First-principles data

* orthorhombic distrontium silicide, Li_Sr defect, on the 4c site with fractional coordinates (0.15, 0.25, 0.58): r2SCAN with HSE06 band edges transition level ε(0/1-) measured from the VBM 0.01 eV, transition level ε(0/1-) measured down from the CBM 0.81 eV
* ThCr2Si2-type BaNi2As2, (101) face, As-terminated, with Ni beneath: r2SCAN isotropic part of the surface stress tensor (positive for tension) 1.3 N/m